DFT results

| Compound | Symmetry | Case | Functional | Remark | Result |
|---|---|---|---|---|---|
| the reaction IrCl(CO)3* + Si* → Ir(CO)3* + SiCl* on Si-terminated IrSi(011) (axes b < a < c) | - | - | harmonic transition-state theory on r2SCAN+rVV10//rev-vdW-DF2 | the same calculation in rev-vdW-DF2 missed its lab check on barriers | log10 k_fwd (s⁻¹ per site, unit coverages) at 200 °C 3.2; log10 k_fwd (s⁻¹ per site, unit coverages) at 300 °C 4.9; log10 k_fwd (s⁻¹ per site, unit coverages) at 400 °C 6.0; log10 of the reverse rate constant in s⁻¹ at 300 °C, per site at unit coverages -1.1 |
| cleavage of the bond to I in SiIN(C(CH₃)(NCH(CH₃)₂))(CH(CH₃)₂)* yielding SiN(C(CH₃)(NCH(CH₃)₂))(CH(CH₃)₂)* and one I adatom on the Ni-terminated δ-Ni₂Si(100) slab (bulk axes b < a < c) | - | - | rev-vdW-DF2 | the barrier may be too low, as DFT didn't follow the whole path | Si-I bond length in the transition state (breaking bond) 3.49 Å; TS imaginary mode frequency with a frozen slab (absolute value) 20 1/cm; Q_ads^TS (Bader, net) 0.22 e; ZPVE correction to the forward barrier height 0.00 eV |
| gas-phase ion-pair formation e⁻ + SiH3(OEt) → SiH3⁻ + OEt⁺ (rearranged) + e⁻ | - | - | CCSD(T)//ωB97X-D3(BJ) | not checked against measurements | thermochemical onset at 0 K 9.68 eV |
| L21 Ni₂HfSn | - | geometry optimized at the r²SCAN level | GGA-PBEsol | - | areal ballistic conductance for transport normal to the (001) plane 0.541 ×10¹⁵ S/m²; areal ballistic conductance for transport normal to the (110) plane 0.557 ×10¹⁵ S/m²; areal ballistic conductance for transport normal to the (111) plane 0.584 ×10¹⁵ S/m² |
| reaction SnClBr₃(g) + e⁻ → SnClBr₂⁺(g) + Br(g) + 2e⁻ | - | - | r2SCAN-D4//ωB97X-D3(BJ) | not checked against measurements | thermochemical onset at 0 K 11.39 eV |
| gaseous V(OMe)2⁺ | - | triplet, cation of: dimethoxovanadium | ωB97X-D3(BJ) | - | V Hirshfeld charge 0.98 e; charge on each OCH3 ligand (Hirshfeld) 0.01 e; Hirshfeld spin density on V 2.11; Hirshfeld spin on each OCH3 ligand -0.05 |
| hydroxylated m-HfO₂(1̄11) surface with terminal OH, bridging OH and H₂O coverages of 2.3, 2.3 and 2.3 nm⁻² | - | O atom (in C2H3O2; bonded to C, and to Hf of the surface) of reacted acetic acid (split into C2H3O2 (on Hf) and H (on O)), coverage 0.76 × 10¹⁴ cm⁻² | HSE06 ΔSCF on r2SCAN+rVV10 geometries | not checked against measurements; other products may be lower | EB(O 1s) − EB(O 1s, O bonded to C in AcOH gas) -1.61 eV |
| Y₂CuGe₆ | #38 | structure optimized with r2SCAN, axes chosen so that c > a > b | r2SCAN + Boltzmann transport with a constant mean free path | this method missed its lab check | ordinary RH at 295 K (H ∥ a, low-field limit, negative if electron-like) 4.87 ×10⁻¹⁰ m³/C; 295 K ordinary Hall coeff. (low field, B along b, − for electrons, + for holes) 11.4 ×10⁻¹⁰ m³/C; ordinary weak-field Hall coefficient at 295 K with the field along the c axis (negative for electron-like carriers) 8.49 ×10⁻¹⁰ m³/C; orientation-averaged normal Hall coefficient at 295 K (low field, negative for n-type conduction) 8.26 ×10⁻¹⁰ m³/C |
| MoOCl/t-MoSi₂(112) (Si-terminated) | - | - | rev-vdW-DF2 | this method missed its lab check | E_ads (negative if bound) -5.70 eV; formation energy (reference phases: Mo(s), HCl(g), H₂O(g), H₂(g)) -2.25 eV |
| amorphous InGaZnO₄ quenched at 3 K/ps | - | O atom (of a hydroxyl; neighbours Ga at 1.95 Å (which has 5 O), In at 2.14 Å (6 O); H at 0.982 Å; 0.98 Å from the defect) at interstitial H (charge +1; as a hydroxyl; nearest metals Ga at 2.3 Å, Ga at 2.7 Å, In at 2.8 Å, Zn at 2.9 Å and In at 3.0 Å), spectral broadening 1 eV, measured ZnO peak used as the energy calibration standard | r2SCAN with a full core hole | not checked against measurements; a learned potential made the glass; includes a lasting rearrangement of the glass | X-ray absorption cross-section σ at O K-edge peak 1 of 2 0.77 Mb; peak absorption cross section at the oxygen K edge (2nd peak out of 2) 1.40 Mb |
| neutral Rh atom interacting with a neutral Ta atom in vacuum | - | lowest potential curve found, separated-atom asymptote set to zero | scalar-relativistic CCSD(T) | not checked against measurements; lacks spin-orbit coupling, which matters here | interaction energy ΔE_int at 2 Å -4.529 eV |
| bare (001) face of tetragonal-phase SrTiO₃, terminated by a SrO plane | - | etch step CHF3(g) → CHF2 (on 1 O and 2 Sr) + F (on 4 Sr and 1 Ti) (CHF3 breaking its C-F bond), 1.21 nm² surface cell | RPBE//r2SCAN+rVV10 | not checked against measurements | reaction energy with the separated reactants as the zero of energy -2.73 eV |
| one Cr atom on substrate-free monolayer 1H-TaS₂ with an isolated O_S point defect in the top S sublayer | - | activated state for permeation through the membrane | rev-vdW-DF2 | - | Δz from the sheet mid-plane (positive upward) -0.75 Å; electrons lost by Cr according to Bader charge analysis 0.92 e; m_Hirshfeld(Cr) 1.39 Bohr magnetons; total magnetic moment 1.4 Bohr magnetons; closest Cr–O distance 2.01 Å; closest Cr–S distance 2.18 Å |
| clean Si(111)-2×2 with adatoms | - | band of the wag of SiH2 bonded to Cl and Si (one mode per cell) at the reacting site after the step SiH2Cl2(g) → SiH2Cl* + Cl* (at an adatom and the nearest rest atom (bare Si and bare Si)), cell area 1.5 nm² | rev-vdW-DF2 | the product may have lower forms | vibrational frequency in the harmonic approximation 764 1/cm |
| reaction Co(EtCp)2* → Co(cyclo[C(CHCH3)CHCHCHCH])(EtCp)* + H* on Si-terminated CoSi2(111) | - | - | r2SCAN+rVV10//rev-vdW-DF2 | this method puts whole depositions too far uphill | ΔE_rxn (species adsorbed separately) -0.13 eV |
| a-Ta₂O₅ (4.7 OH/nm²) | - | tetrakis(ethylmethylamido)hafnium adsorbed, 1.27 nm² supercell | r2SCAN+rVV10 | crowded by its periodic images; one patch of a glass that a learned potential made; the slab has a lower form | shortest distance from the molecule's N to the surface's Ta 2.17 Å; shortest distance from the molecule's Hf to the surface's O 2.20 Å; Δd_max(Hf–N)/d0 upon adsorption 14 %; net Bader charge of the adsorbed molecule 0.21 e |